DFT-r2SCAN run on CuPd₅Se₈ (space group C2/m), slab: large (remark: −4.06 eV on another face) finished: atomic hydrogen adsorption energy minus OOH adsorption energy from the r²SCAN meta-GGA = -4.51 eV